First-principles data

HfSnO₄ (Cmmm), neutral oxygen monovacancy (VO) (next to 2 Hf and 1 Sn), 24 atoms/cell by PBEsol → average outward displacement of the defect's nearest neighbors -0.118 Å, max. displacement of host atoms 0.657 Å
Nb₂MnCoSb₂ (R3m), neutral niobium monovacancy (VNb) (10-fold site), 24 atoms/cell by PBE → average outward displacement of the defect's nearest neighbors -0.001 Å, max. displacement of host atoms 0.081 Å
Al2O3 (Pbcn), neutral O vacancy (site 2 of 2), 40-atom cell by PBE → average outward displacement of the defect's nearest neighbors -0.061 Å, max. displacement of host atoms 0.157 Å
Ag₃Li₃Ga₂ (P6̄m2), neutral gallium monovacancy (VGa) (site 2 of 2), 24 atoms/cell by PBEsol → average outward displacement of the defect's nearest neighbors -0.004 Å, max. displacement of host atoms 0.119 Å
GeSi2O6 (C2), neutral Si-on-Ge antisite, 36-atom cell by PBEsol → average outward displacement of the defect's nearest neighbors -0.121 Å, max. displacement of host atoms 0.146 Å
Ta₃Ge₅Si (C2), neutral germanium monovacancy (VGe) (next to 5 Ge and 5 Ta), 27 atoms/cell by PBE → average outward displacement of the defect's nearest neighbors -0.042 Å, max. displacement of host atoms 0.193 Å
wurtzite gallium arsenide, neutral gallium monovacancy (VGa), 36 atoms/cell by PBEsol → average outward displacement of the defect's nearest neighbors -0.276 Å, max. displacement of host atoms 0.338 Å
Mg₃SSeTe (P3m1), neutral magnesium monovacancy (VMg) (next to 1 Se and 3 Te), 54 atoms/cell by PBE → average outward displacement of the defect's nearest neighbors -0.265 Å, max. displacement of host atoms 0.363 Å
YInN₂ (P4/mmm), neutral yttrium monovacancy (VY), 32 atoms/cell by PBEsol → average outward displacement of the defect's nearest neighbors 0.114 Å, max. displacement of host atoms 0.130 Å
LaY₃Al₈ (P4̄m2), neutral yttrium monovacancy (VY) (next to 12 Al and 4 Y), 24 atoms/cell by PBE → average outward displacement of the defect's nearest neighbors -0.010 Å, max. displacement of host atoms 0.247 Å
Co₂HfSi₂ (I4/mmm), neutral hafnium monovacancy (VHf), 25 atoms/cell by PBEsol → average outward displacement of the defect's nearest neighbors 0.000 Å, max. displacement of host atoms 0.075 Å
SnPt₂Te₆ (P3̄m1), neutral platinum antisite on the tellurium site (PtTe) (site 2 of 3), 36 atoms/cell by PBE → average outward displacement of the defect's nearest neighbors -0.292 Å, max. displacement of host atoms 0.516 Å
Hf₄TiC₂N₃ (Cm), neutral nitrogen monovacancy (VN) (site 1 of 3), 30 atoms/cell by r2SCAN → average outward displacement of the defect's nearest neighbors 0.051 Å, max. displacement of host atoms 0.077 Å
Na2ClBr (R-3m), neutral Na-on-Br antisite, 28-atom cell by LDA → average outward displacement of the defect's nearest neighbors 0.148 Å, max. displacement of host atoms 0.150 Å
GeSi2 (Cm), neutral Si vacancy (site 8 of 8), 36-atom cell by PBE → average outward displacement of the defect's nearest neighbors -0.086 Å, max. displacement of host atoms 0.587 Å
Mo2SSe3 (P-3m1), neutral S-on-Mo antisite (next to 3 S and 3 Se), 36-atom cell by PBE+D3(BJ) → average outward displacement of the defect's nearest neighbors 0.058 Å, max. displacement of host atoms 0.159 Å